LAK with a full core hole on r2SCAN geometries predicts that an O atom (neighbours In at 2.07 Å (which has 5 O), Zn at 2.13 Å (5 O), In at 2.22 Å (5 O), In at 2.27 Å (5 O)) in underdense amorphous InGaZnO4 of density 4.75 g/cm³ (no defects, quench #1, broadening = 1 eV, energy calibrated to expt. ZnO peak) (remark: not checked against measurements; a learned potential made the glass) has a peak cross-section of the O K-edge absorption (1st of 4 peaks) of 0.84 Mb, a peak cross-section of the O K-edge absorption (2nd of 4 peaks) of 0.77 Mb, a peak cross-section of the O K-edge absorption (3rd of 4 peaks) of 0.42 Mb and a peak cross-section of the O K-edge absorption (4th of 4 peaks) of 0.41 Mb.
TASK predicts that H_i at the SiO2/GaN interface for both polarities of GaN (SiO2 side of interface 2 between N-polar GaN(000-1) and amorphous SiO2, depth 0.1 Å, coordinated by 1 N in the +1 charge state and 1 Si in the -1 state) (remark: one site in one model; one charge is only metastable; the H stays a proton, with its electrons on the stack's own atoms; the same calculation in HSE06 missed its lab check) has a transition level above valence band of GaN (+1/0) of 3.83 eV.
LC-ωPBE-D3(BJ)/SMD//B3LYP-D4 predicts that the aqueous reaction HF + H4F2O3Si3 (SMILES F[Si]1(F)O[SiH2]O[SiH2]O1) → SiF3(OSiH2OSiH2OH) (1 M undissociated species in pure water, implicit solvent only) (remark: checked against only a few measurements; the continuum hydrates HF too weakly) has a Gibbs energy of reaction at 25 °C of -7.0 kJ/mol.
r2SCAN+rVV10//rev-vdW-DF2 gives the surface step HCl* + O* → OH* + Cl* over Si-terminated MoSi2(112) (tetragonal phase) (remark: not checked against measurements) a reaction energy (each species adsorbed separately) of -1.89 eV.
r2SCAN ΔSCF on r2SCAN+rVV10 geometries gives a Cl atom (bonded to Ta, and to Ru of the surface; one of 2 alike) of intact adsorbed TaCl5 on pristine ruthenium (0001) substrate (0.99 nm⁻² coverage) (remark: not checked against measurements) a core-level Cl 2p3/2 binding-energy shift (relative to Cl bonded to Ta in gaseous TaCl5, 2.32 Å from its heavy neighbour, after adding the adsorbate-free surface's work function) of -1.46 eV, an initial-state part of the Cl 2p3/2 shift (relative to Cl bonded to Ta in gaseous TaCl5, 2.32 Å from its heavy neighbour, after adding the adsorbate-free surface's work function) of 1.00 eV and a final-state (screening) part of the Cl 2p3/2 shift (relative to Cl bonded to Ta in gaseous TaCl5, 2.32 Å from its heavy neighbour, after adding the adsorbate-free surface's work function) of -2.46 eV.
HISS gives interstitial Si in β-Si3N4 [P63/m] (net spin 1 μB at charge -3 and 0 μB at charge -4, in a metastable form at charge -4) (remark: an unsure charge correction; such values missed their lab check) a vertical photoionization energy (electron release from charge -4) of 1.04 eV and a vertical emission energy if radiative (hole capture at charge -4) of 5.59 eV.
HSE06+rVV10 on r2SCAN+rVV10 geometries predicts that single tin adatom on suspended monolayer WS2 (1H polytype) without defects (remark: the same calculation in r2SCAN+rVV10 missed its lab check) has a binding energy (at its deepest site, against the free atom, positive if bound) of 0.99 eV and an energy relative to the free atom (at the transition state for passing through) of 5.90 eV.
RPBE gives a periodically ordered alloy containing 1 Ti_Si per 16 Si lattice sites in Si [Fd-3m, #227] (neutral Si15Ti supercell, space group F-43m, (111)[11-2] shear, all other stress components relaxed) (remark: not checked against measurements; the functionals may not fail in the same way; earlier instabilities weren't tested) an ideal shear strength (first peak of the true stress) of 5.20 GPa, an engineering shear strain at the peak stress of 19.2 % and a change in the ideal shear strength from the pure host's of -33.3 %.
LC-ωPBE predicts that a Ga dangling bond back-bonded to three N atoms near the Al2O3/Al0.25Ga0.75N(0001) interface (0.9 Å into the Al0.25Ga0.75N from interface 1, the Ga face, (0001), of Al0.25Ga0.75N against Al2O3, total charge 0, reaction: Ga• + NH3 → Ga-NH2 + H) (remark: one path at one site in one model; the released atom ends up bonded, not free; not checked against measurements) has an energy of the transition state relative to the neutral dangling bond alone and NH3 in the gas of 2.17 eV and an energy of the final state relative to the neutral dangling bond alone and NH3 in the gas of 1.73 eV.
r2SCAN+rVV10 predicts that wurtzite ZnO doped with 41.7% Cd on the cation sites (fully relaxed, single Zn28Cd20O48 SQS, single domain) (remark: this method missed its lab check; the gap is narrow, which makes responses unsure) has a piezoelectric constant d33 of 24.1 pm/V, a piezoelectric constant d31 of -11.5 pm/V, a piezoelectric constant d15 of -22.3 pm/V and a piezoelectric constant d33,f of a clamped film (along c) of 9.00 pm/V.
DFT-PBEsol gives Ge on Ru's site in B2 RuAl [Pm-3m] (remark: not checked against measurements) a relaxation volume of 3.4 Å³, a slope of the formation energy with tensile biaxial strain in the (001) plane of -49 meV/% and a slope of the formation energy with tensile strain under uniaxial stress along [100] of -17 meV/%.
hybrid DFT (HSE06) predicts that C on N's site next to a vacancy of O in Si2N2O [Cmc21] (charge 0, spin 1/2, about C1 symmetry, nucleus: Si with 1 O at 1.63 Å, 2 N at 1.72 to 1.73 Å and 1 C at 1.81 Å, 1.81 Å from the atom with the most spin) (remark: the isotropic part lacks core polarization) has a principal ²⁹Si hyperfine value (smallest in size) of 32.8 MHz, a principal ²⁹Si hyperfine value (middle in size) of 35.8 MHz and a principal ²⁹Si hyperfine value (largest in size) of 37.2 MHz.
PBEsol + dilute-defect thermodynamics predicts that Si_Mo in Mo5Si3 [I4/mcm, #140] (site symmetry m.., multiplicity 16) (remark: not checked against measurements) has an effective (Arrhenius) formation energy at 300 °C (stoichiometric crystal) of 2.05 eV, an effective (Arrhenius) formation energy at 300 °C (0.2 at.% excess Mo) of 3.38 eV and an effective (Arrhenius) formation energy at 300 °C (0.2 at.% excess Si) of 0.67 eV.
ωB97M-V/SMD//B3LYP-D4 predicts that the aqueous cleavage of the Si-O bond of Si(OSiH3)2(SiH3)-OSiH3 (a cluster model of silicon's native oxide) by water (3 further explicit waters, in pure water, associative path) (remark: this method missed its lab check) has an electronic energy of the reactant complex relative to the separated reactants of -25.9 kJ/mol, an electronic energy of the first transition state relative to the separated reactants (Si-O forms and 2 H transfers) of 30.7 kJ/mol, an electronic energy of the intermediate relative to the separated reactants (adduct) of 17.7 kJ/mol, an electronic energy of the second transition state relative to the separated reactants (Si-O breaks and H transfer) of 20.1 kJ/mol and an electronic energy of the product complex relative to the separated reactants of -21.1 kJ/mol.
PBEsol ΔSCF on r2SCAN+rVV10 geometries gives a surface O atom (bonded to 2 Hf; 0.7 Å below the adsorbate-free surface's top heavy atom) beside the adsorbed product of the step O-H* + (O)2Hf(NEtMe)2* → (O)3Hf(NEtMe)* + HNEtMe (earlier: Hf(NEtMe)4 binds at O-H and loses NEtMe as HNEtMe, then the grafted group loses NEtMe as HNEtMe to another O-H) on hydroxylated monoclinic HfO2(-111), with 2.3 terminal OH and 2.3 bridging OH per nm² (coverage 0.76 per nm²) (remark: its lab check passed, but had no case like this; the product may have lower forms) a core-level O 1s binding energy (from the vacuum level of the adsorbate-free surface, calibrated to one measured line) of 534.48 eV and a core-level O 1s binding-energy shift (relative to the substrate's own line) of -0.86 eV.
r2SCAN+rVV10 predicts that germanium-doped Hf0.5Zr0.5O2, antipolar orthorhombic phase (Pbca), dopant concentration 9.38% of cation sites (zero stress, one Zr15Hf14Ge3O64 special quasirandom structure (SQS)) has a volume per cation site of 32.85 Å³.
harmonic transition-state theory on rev-vdW-DF2 gives the formation of CH3C(CH2)CH3* and an adsorbed nitrogen atom from CH3C(CH2)(CH3)N* on nitrogen-terminated ε-TaN(10-11) (remark: this method missed its lab check on barriers) a log10 of the forward rate constant in s⁻¹ (200 °C) of 6.2, a log10 of the forward rate constant in s⁻¹ (300 °C) of 7.5, a log10 of the forward rate constant in s⁻¹ (400 °C) of 8.4 and a log10 of the backward rate constant in s⁻¹ (300 °C, per site at unit coverages) of 3.4.
rev-vdW-DF2 predicts that CuCp adsorbed on Al-terminated θ-CuAl2(001) has a net Bader charge on the adsorbate of -1.13 e, a work function change on adsorption (one adsorbate per 1.46 nm²) of -0.08 eV and a highest harmonic wavenumber of the adsorbate of 3153 cm-1.
transition-state theory on rev-vdW-DF2//r2SCAN+rVV10 gives the reaction [C4H9S]* + Hf(NMe2)4 → NMe2* + [C4H9S]Hf(NMe2)3 (Hf(NMe2)4 = tetrakis(dimethylamido)hafnium) at a full inhibitor layer of butanethiol (bound by BuSH → C4H9S* + ½ H2; 5.4 per nm²) on clean (111) surface of platinum (1.67 nm² supercell, gas pressure 10 Pa) (remark: not checked against measurements; a surface atom is drawn up, over an unknown barrier; an inhibitor lifts off the surface, over an unknown barrier; from a constrained structure, not a true saddle; the final products' energy is unknown; with estimated vibrations) a log10 of the net rate per site in s⁻¹, ignoring competing reactions (150 °C) of -44.6, a log10 of the net rate per site in s⁻¹, ignoring competing reactions (250 °C) of -37.3 and a log10 of the net rate per site in s⁻¹, ignoring competing reactions (350 °C) of -32.2.
DFT (r2SCAN) gives Cu self-diffusion along the Σ13 (510)[001] symmetric tilt grain boundary in fcc Cu (remark: this method missed its lab check; may depend on the cell's width) a migration barrier of the Cu self-interstitial (along [1-50]) of 1.70 eV.
transition-state theory on PBE0-D3(BJ) gives the gas-phase reaction IrCl(PF3)2 + NH3 → Ir(NH2)(PF3)2 + HCl (remark: not checked against measurements; the saddle lies below the separated products; the barrier from the reactants' complex may be much higher) a log10 of the rate per molecule in s⁻¹ under 100 Pa of the co-reactant (200 °C) of -2.9, a log10 of the rate per molecule in s⁻¹ under 100 Pa of the co-reactant (300 °C) of -2.0 and a log10 of the rate per molecule in s⁻¹ under 100 Pa of the co-reactant (400 °C) of -1.3.
rev-vdW-DF2//r2SCAN+rVV10 predicts that SiMe3(OMe) adsorbed on 4H-SiC(0001), with one OH on each top Si atom (adsorbed without dissociation, 1.02/nm²) (remark: not checked against measurements; an idealized termination) has an adsorption energy (negative if bound) of -0.47 eV.
ωB97X-D3(BJ) predicts that gaseous PH2(NEt2) (name: (diethylamino)phosphine) has a shortest P-H distance (center to ligand) of 1.418 Å, a longest P-H distance (center to ligand) of 1.432 Å, a P-N distance of 1.699 Å, a H-P-H angle of 93 degrees, a smallest H-P-N angle of 100 degrees and a largest H-P-N angle of 102 degrees.
DFT (r2SCAN) gives a vacant O site with H and F introduced, near the interface of amorphous HfO2 on amorphous InGaZn4O7 (at a depth of 0.6 Å in amorphous InGaZn4O7 from interface 1) (remark: one site in one model; a nearby site is lower; a lower state of another sort isn't counted; includes a wider rearrangement of the stack; a lower structure may be missing; not checked against measurements) a passivation reaction energy (negative if exothermic) exchanging atoms with H2 molecules and F2 molecules (Fermi level at mid-gap of amorphous InGaZn4O7) of -5.21 eV and a passivation reaction energy (negative if exothermic) from HF (Fermi level at mid-gap of amorphous InGaZn4O7) of -2.39 eV.